| Crystal | Space group | Case | Functional | Remark | Result |
|---|---|---|---|---|---|
| Ru3Ni2 | R-3m | - | DFT (LDA) | - | density of states within about 0.2 eV of the Fermi energy 1.468 states/eV per atom; spin polarization near the Fermi level -18.08 %; maximum site-projected spin moment 0.277 μ_B |
| CoPdNiSi6 | P3m1 | - | SCAN | - | density of states within about 0.2 eV of the Fermi energy 0.176 states/eV per atom |
| MgTaCu4 | F-43m | - | SCAN+rVV10 | - | density of states within about 0.2 eV of the Fermi energy 0.598 states/eV per atom |
| BaOsN3 | Pmc21 | on the lattice of BaFeN3 | LAK | - | density of states within about 0.2 eV of the Fermi energy 0.236 states/eV per atom |
| ordered TaW0.8Mo0.2 | P4/mmm | - | r2SCAN-L | - | density of states within about 0.2 eV of the Fermi energy 0.749 states/eV per atom |
| Nb2GeSe2 | R-3m | - | OFR2 | - | density of states within about 0.2 eV of the Fermi energy 0.531 states/eV per atom |
| RuRhCo6 | Pmm2 | - | WC | - | density of states within about 0.2 eV of the Fermi energy 1.125 states/eV per atom; spin polarization near the Fermi level -9.53 %; maximum site-projected spin moment 1.626 μ_B |
| AlW4 | I4/m | - | vdW-DF-cx | - | density of states within about 0.2 eV of the Fermi energy 0.480 states/eV per atom |
| WV3C2N2 | P-6m2 | on the lattice of CrV3C2N2 | DFT-PBEsol | - | density of states within about 0.2 eV of the Fermi energy 0.669 states/eV per atom |
| SnSb2Se2Te2 | I-4m2 | - | MN15-L | doubtful | density of states within about 0.2 eV of the Fermi energy 0.244 states/eV per atom |
| V3NbRu2 | P4/mmm | - | DFT-r2SCAN | - | density of states within about 0.2 eV of the Fermi energy 1.057 states/eV per atom; isotropic shear modulus μ (Hill approximation) 66.44 GPa; E_Hill 182.2 GPa; elastic stiffness coefficient c11 339.0 GPa; elastic stiffness coefficient c12 210.0 GPa; elastic stiffness coefficient c13 163.6 GPa |
| hcp Al | - | +1.6% uniaxial strain along [0001] | DFT-HSE06 | - | density of states within about 0.2 eV of the Fermi energy 0.366 states/eV per atom; Fermi-surface average of vF 16.99 10⁵ m/s |